{"formula": "cubic BAs", "sg": "No. 216", "case": "-0.8% isotropic strain within the (111) plane", "xc": "GW (G₀W₀@PBE)", "calculated Eg^dir [eV]": 3.990, "measured": "unstrained BAs (F-43m): smallest direct gap 4.12 eV (298 K, ellipsometry)"}
{"formula": "ZnCd2S3", "sg": "No. 44", "xc": "HSE06@PBE", "calculated Eg^dir [eV]": 2.321}
{"formula": "ordered CdS0.5Te0.5", "sg": "No. 115", "case": "(001) biaxial strain, ε∥ = +1.5%, ε⊥ = 0", "xc": "DFT-PBE", "calculated Eg^dir [eV]": 0.375}
{"formula": "ordered Mg0.5Zn0.5Se", "sg": "No. 166", "xc": "HSEsol", "calculated Eg^dir [eV]": 1.539}